Calculated properties

We ran vdW-DF2 on V4Cr4Mo [Cm] and found that its enthalpy of formation is -0.07 eV/atom.
We ran SCAN on orthorhombic Hf₂ZrTiSi₈ [C222] and found that its enthalpy of formation is -0.48 eV/atom.
We ran GGA-PBEsol on tetragonal MgTi₂Ga₂ [P4/mbm] and found that its enthalpy of formation is -0.35 eV/atom.
When tetragonal Y₄ScAg₅ [P4/mmm] is calculated with GGA-PBEsol, the enthalpy of formation is -0.34 eV/atom.